{"compound": "neighbouring Se vacancies within a single Se atomic plane of free-standing monolayer 1T-PtSe2", "method": "dielectric-dependent range-separated hybrid r2SCAN", "remark": "an unsure charge correction; such values missed their lab check", "ε(2+/+) − E_v [eV]": -0.05, "E_c − ε(2+/+) [eV]": 2.53, "ε(+2/+1) vs. vacuum [eV]": -6.50}